{"formula": "hydroxylated m-ZrO₂(1̄11) slab with 4.5 bridge-bonded OH per nm² of surface", "case": "surface Zr atom (bonded to 6 O, and to S of the adsorbate; 1.7 Å below the adsorbate-free surface's top heavy atom) beside reacted EtSH (split into C2H5S (on Zr) and H (on O)), surface coverage 0.75 nm⁻²", "xc": "PBEsol ΔSCF on r2SCAN+rVV10 geometries", "remark": "its lab check passed, but had no case like this; other products may be lower; less sure for a transition metal in a compound", "core-level Zr 3d5/2 binding-energy shift (relative to the substrate's own line) [eV]": -0.20}